Calculated properties

According to PBEsol+D3, Ga4NP3 (P-4m2) has a calculated minimum direct band gap of 0.549 eV.